First-principles data

crystal & case & functional & remark & result \\
\hline
In-Zn-O in the amorphous phase (In:Zn at. ratio 1:1) & metal with a share of the trapped electrons at interstitial H (charge -1; with two electrons trapped on metals) & r2SCAN ΔSCF & not checked against measurements; a learned potential made the glass; most sites may ionize in a larger cell; some sites aren't minima in HSE06; most sites include a lasting rearrangement of the glass; most sites are probably less stable than at charge +1 & scatter (1σ) of the core-level In 3d binding-energy shift (over 21 sites where that is In) 0.23 eV \\
amorphous multicomponent oxide with In, Ga and Zn cations in a mole ratio of 4:2:3 & nearest metal to an H on metal at an O vacancy holding two H (charge +2) & HSE06 ΔSCF on r2SCAN geometries & not checked against measurements; a learned potential made the glass & scatter (1σ) of the core-level In 3d binding-energy shift (over 4 sites where that is In) 0.26 eV \\